Simulation summary

With optB88-vdW//rev-vdW-DF2, we obtain for the reaction SiH3N(CH3)2* → N(CH3)2* + SiH3* on Si-terminated MnP-type RhSi(011) (axes b < a < c) precovered with 3.8 N(CH3)2 per nm² (supercell area of 1.58 nm²) (remark: the same calculation in rev-vdW-DF2 missed its lab check on clean surfaces' barriers; an adsorbed state may be short-lived; it may split as it lands; the layer rearranges into a higher form than its reference, and a lower one may exist; only an estimate, as no saddle converged) an Ea from the adsorbed reactant of 0.36 eV.